Compound	Space group	System	Functional	Remark	Surface energy per unit area [J/m²]
ordered In0.8Ga0.2P0.8As0.2(100)	No. 44	6.2 Å film	TM	doubtful: it includes the strain energy of another functional's geometry	0.73
Mn6CN2	P-31m	(11-20) surface, 4.7 Å film	MACE-MPA-0 (machine-learned potential)	-	1.75